Calculated properties

We ran transition-state theory on ωB97M-V//r2SCAN+rVV10 on HfCl4 adsorbed on a full inhibitor layer of benzoic acid (bound by PhCOOH + OH* → C7H5O2* + H2O; 5.0 per nm²), less one molecule per cell, on amorphous HfO2 with 6.7 OH per nm² (1.19 nm² cell, gas at 10 Pa) (remark: not checked against measurements; one patch of a glass that a learned potential made; with estimated vibrations) and found that its log₁₀ of the equilibrium fractional surface coverage of the undissociated molecule at 250 °C, reactions excluded is -7.2.

We ran transition-state theory on optB88-vdW//r2SCAN+rVV10 on the reaction C4H9S* → C4H8 + SH* at a full inhibitor layer of butanethiol (bound by BuSH → C4H9S* + ½ H2; 5.9 per nm²) on bare Cu(100) slab (1.01 nm² of surface per supercell) (remark: r2SCAN+rVV10 missed its lab check on layers' densities and losses; with estimated vibrations) and found that its Arrhenius activation energy Ea,f of the forward step, T = 250 °C is 1.49 eV, its decadic logarithm of the rate constant for the forward step in s⁻¹ at 250 °C is -0.8 and its log kb (base 10, backward reaction, s⁻¹) at 250 °C is 8.3.

When bis(cyclopentadienyl)ruthenium adsorbed on dehydrated surface of amorphous SiO2 bearing strained, exposed Si centers and 1.4 free OH groups per square nanometer (1.45 nm² of surface per supercell) is calculated with transition-state theory on optB88-vdW//r2SCAN+rVV10 (remark: not checked against measurements; one patch of a glass that a learned potential made; the slab has a lower form), the Arrhenius activation energy of molecular desorption at 250 °C is 0.82 eV, the log10[k_des,mol (s⁻¹)] at 150 °C is 6.6, the log10[k_des,mol (s⁻¹)] at 250 °C is 8.4, the log10[k_des,mol (s⁻¹)] at 350 °C is 9.7 and the log10[k_des,mol (s⁻¹)] at 450 °C is 10.6.

We ran optB88-vdW//r2SCAN+rVV10 on the reaction Hf(NO3)4 → HfN4O12* (with its ring open) at a full inhibitor layer of aniline (bound by aniline → C6H6N* + ½ H2; 2.7 per nm²) on bare W(110) (1.48 nm² cell) (remark: not checked against measurements; the inhibitors move aside, over an unknown barrier) and found that its ΔE_rxn (separated reactants → adsorbed products) is -5.02 eV.